When NaReCl6 (space group C2/m, No. 12) is calculated with r2SCAN+rVV10, the energy above hull is 34 meV/atom, the cohesive energy is 3.29 eV/atom, the density is 3.52 g/cm³ and the formation energy with spin-orbit coupling is -1.160 eV/atom.
We ran r2SCAN+rVV10 on Cs2GeS3 (space group C2/m) and found that its nearest neighbours (Ge–S) is 2.16 Å and its nearest neighbours (Cs–S) is 3.41 Å.
When Ti2PdAu6 (space group C2/m, No. 12) is calculated with r2SCAN meta-GGA, the formation energy is -0.33 eV/atom.
We ran r2SCAN meta-GGA on BaRhPdAl5 (space group Imm2, No. 44) (remark: metallic, and in good metals electrons carry most of the heat) and found that its bulk over shear modulus is 1.51, its longitudinal sound speed is 4.95 km/s, its transverse sound speed is 2.93 km/s, its mean sound speed is 3.25 km/s, its Debye temperature is 358 K and its minimum lattice thermal conductivity is 0.82 W/(m K).